formula; functional; remark; Em of the Au interstitial/interstitialcy along [001] [eV]; Em of the Au interstitial/interstitialcy along [1-30] [eV]
GB diffusion of Au in the Σ5 (310)[001] symmetric tilt GB of fcc Rh; GGA-PBEsol; "the same calculation in r2SCAN missed its lab check; may depend on the cell's width"; 0.90; 1.11